DFT (r2SCAN) gives Cr3AlMn2S8 (space group R-3m) (T = 600 K) a lattice thermal conductivity along the a axis of 7.8 W/(m·K), a LTC along the b-axis of 7.8 W/(m·K) and a LTC along the c-axis of 7.1 W/(m·K). DFT (r2SCAN) predicts that RhRuF6 (space group R-3) has a formation energy from the elements of -1.84 eV atom⁻¹. r2SCAN+U predicts that PtFeMg2O6 (space group R3) has a formation energy from the elements of -1.83 eV atom⁻¹. DFT (r2SCAN) predicts that BiYCaSrO6 (space group P-1) (T = 300 K) has a lattice thermal conductivity along the a axis of 2.3 W/(m·K), a LTC along the b-axis of 2.1 W/(m·K) and a LTC along the c-axis of 2.4 W/(m·K). DFT (r2SCAN) predicts that Mg2LaH7 (space group P4_12_12) has a La RMS displacement per axis at 298 K of 0.073 Å, a Mg RMS displacement per axis at 298 K of 0.094 Å and a H RMS displacement per axis at 298 K of 0.151 Å. DFT (r2SCAN) gives Cr4InAgSe8 (space group F-43m) (remark: may be too low, without LO-TO splitting) a highest phonon frequency ω_max of 290 1/cm. r2SCAN + SOC gives holes in Ag2GeS3 (space group Cmc21) (remark: The undoped crystal's own electrons and holes change the coefficient by 10 μV/K or more up to 10¹⁸ per cm³ at 900 K, and the second set's often at heavier doping and lower temperature too. Those values hang on the gap, and on giving electrons and holes the same relaxation time. r2SCAN usually makes a gap too narrow. HSE06 gives these bands a gap of 1.62 eV) a S (300 K, doping 1e+18 cm⁻³) of 561 uV/K, a S (300 K, doping 1e+19 cm⁻³) of 364 uV/K, a S (300 K, doping 1e+20 cm⁻³) of 174 uV/K and a S (300 K, doping 1e+21 cm⁻³) of 55 uV/K. r2SCAN+rVV10 predicts that GaCuI4 (space group I-4) has a nearest-neighbour Ga–I distance of 2.58 Å and a nearest-neighbour Cu–I distance of 2.59 Å. PBEsol + SOC gives Pt2YSrAs2 (space group P6_3/mmc) a plasma energy ħω_p along a of 4.3 eV and a c-axis plasma frequency of 1.9 eV. DFT (r2SCAN) predicts that GaCaLiN2 (space group P2_1/c) (T = 600 K) has a third- to second-order force ratio F3/F2 in percent at classical thermal displacements of 23, a percentage contribution of four-phonon processes to the scattering of heat-carrying phonons of 9 and a coherence contribution to lattice thermal conductivity in percent of 15. DFT (r2SCAN) gives ordered MgSe0.8S0.2 (space group Immm) a Mg phonon band center of 205 1/cm, a Se phonon band center of 136 1/cm and a S phonon band center of 207 1/cm. r2SCAN+U gives CrSc3O6 (space group R-3) (T = 600 K) a 50% quantile of the κL-weighted phonon frequency distribution of 95 1/cm and a 90% quantile of the κL-weighted phonon frequency distribution of 241 1/cm. r2SCAN+rVV10 gives GeAsTe3 (space group P-31m) a Ge RMS displacement per axis at 298 K of 0.133 Å, an As RMS displacement per axis at 298 K of 0.164 Å and a Te RMS displacement per axis at 298 K of 0.138 Å. r2SCAN and r2SCAN+rVV10 predicts that Al3DyCl12 (space group P3_112) has a largest electro-optic tensor element rij of 0.37 pm/V, a (n³r)_max of 1.46 pm/V and a highest n³r normalized by the relative permittivity in the field direction of 0.37 pm/V. DFT (r2SCAN) predicts that Ca8N4Se (space group F-43m) (remark: without LO-TO splitting) has a top zone-centre optical mode of 482 1/cm. r2SCAN and r2SCAN+rVV10 predicts that CdHg2MgS4 (space group I-42m) (remark: signs depend on the cell's orientation) has an ionic Pockels tensor component r41^ion of -6.47 pm/V and an ionic Pockels tensor component r63^ion of -2.79 pm/V. r2SCAN+rVV10 gives Bi10Te3 (space group R-3m) a ⟨ωph⟩ of 76 1/cm, a Debye temperature from the mean lattice vibrational frequency of 145 K, a width of the largest phonon bandgap of 0 1/cm, a zero-point energy correction of 14.1 meV atom⁻¹ and a constant-volume specific heat (Cv, 298 K) of 0.129 J/(g K). DFT (r2SCAN) predicts that BiTaO4 (space group P-1) (at 300 K) has a third- to second-order force ratio F3/F2 in percent at classical thermal displacements of 14, a percentage contribution of four-phonon processes to the scattering of heat-carrying phonons of 13 and a coherence contribution to lattice thermal conductivity in percent of 32. hybrid DFT (HSE06) predicts that Lu(CH3ON)2(HCO2)3 (space group C2) has a high-frequency dielectric constant of 2.51, a n of 1.59, an optical anisotropy Δn of 0.043, a reflectivity below the band gap of 0.051 and an αe of 19.2 Å³ per formula unit. DFT (r2SCAN) gives In2AlP3 (space group I-4m2) a Raman shift of the strongest line of 340 1/cm, a % of total integrated Raman intensity in the dominant peak of 31, a scattering efficiency of the strongest Raman-active phonon of 680 ×10⁻⁹ per cm per sr, a total Raman scattering efficiency of 2200 ×10⁻⁹ per cm per sr and a Tr(ε∞)/3 of 8.73. DFT (r2SCAN) predicts that γ-sodium molybdate has a vibrational contribution to the free energy at 50 K of 60 meV atom⁻¹, a vibrational contribution to the free energy at 100 K of 57 meV atom⁻¹, a vibrational contribution to the free energy at 200 K of 42 meV atom⁻¹, a vibrational contribution to the free energy at 298 K of 19 meV atom⁻¹, a vibrational contribution to the free energy at 600 K of -89 meV atom⁻¹ and a vibrational contribution to the free energy at 1000 K of -287 meV atom⁻¹. DFT (r2SCAN) gives monoclinic barium carbonate a mean onsite force constant of the barium atoms of 102 N/m, a mean onsite force constant of the carbon atoms of 875 N/m and a mean onsite force constant of the oxygen atoms of 366 N/m. hybrid DFT (HSE06) predicts that B 1s core-level photoemission in barium zirconium borate (BaZr(BO3)2) (space group R-3) has a binding energy below the valence band edge of 188.11 eV. DFT (r2SCAN) gives Zr2O9As2 (space group C2/m) a mean onsite force constant of the zirconium atoms of 367 N/m, a mean onsite force constant of the arsenic atoms of 804 N/m and a mean onsite force constant of the oxygen atoms of 274 N/m. DFT (r2SCAN) predicts that ScAlB2O6 (space group R-3) has a Sc phonon band center of 264 1/cm, an Al phonon band center of 403 1/cm, a B phonon band center of 908 1/cm and an O phonon band center of 545 1/cm. DFT (r2SCAN) predicts that AlSr2O3F (space group P4/nmm) has a maximum polar-mode LO frequency ωLO of 743 1/cm. r2SCAN+rVV10 gives aluminum antimonide (AlSb) (space group F-43m) a hull distance of 0.0 meV atom⁻¹, an E_coh per atom of 3.51 eV atom⁻¹, a density of 4.23 g/cm^3 and a ΔHf (incl. SOC) of -0.236 eV atom⁻¹. Experiment gives it a cohesive energy of 652 kJ/mol (heats of formation), a density of 4.2775 g/cm³ (zinc blende, 300 K, X-ray density) and a formation enthalpy of -12.034 kcal/mol (298 K). r2SCAN + SOC gives hole carriers in Zn2CaF6 (space group P-31m) (remark: The holes are so heavy that they may hop rather than move in bands, which the calculation assumes) a S (900 K, doping 1e+18 cm⁻³) of 874 uV/K, a S (900 K, doping 1e+19 cm⁻³) of 675 uV/K, a S (900 K, doping 1e+20 cm⁻³) of 477 uV/K and a S (900 K, doping 1e+21 cm⁻³) of 278 uV/K. r2SCAN + SOC gives free carriers (electrons) in AlRhTiMg (space group F-43m) (remark: The undoped crystal's own electrons and holes change the coefficient by 10 μV/K or more up to 10¹⁸ per cm³ at 600 K and up to 10¹⁹ at 900 K, and the second set's often at heavier doping and lower temperature too. Those values, of which some even have their sign reversed, hang on the gap, and on giving electrons and holes the same relaxation time. HSE06 gives these bands a gap of 1.11 eV) a S (600 K, doping 1e+18 cm⁻³) of -670 uV/K, a S (600 K, doping 1e+19 cm⁻³) of -534 uV/K, a S (600 K, doping 1e+20 cm⁻³) of -339 uV/K and a S (600 K, doping 1e+21 cm⁻³) of -160 uV/K. DFT (r2SCAN) gives Ni 2p core-level photoemission in L12 SnNi3 (space group Pm-3m) (reference: NiAl, in space group 221) a Fermi-level-referenced binding energy (BE) of 852.05 eV, a core-level ΔEb of -0.75 eV, an initial-state contribution to the core-level shift of -0.50 eV and a screening contribution to the core-level shift of -0.25 eV. DFT (r2SCAN) predicts that Gd7O12 (space group R-3) has a Gd RMS displacement per axis at 0 K of 0.033 Å and an O RMS displacement per axis at 0 K of 0.060 Å. r2SCAN+rVV10 predicts that BiMnK (space group P4/nmm) (T = 300 K) has a third- to second-order force ratio F3/F2 in percent at classical thermal displacements of 23, a percentage contribution of four-phonon processes to the scattering of heat-carrying phonons of 8 and a coherence contribution to lattice thermal conductivity in percent of 1.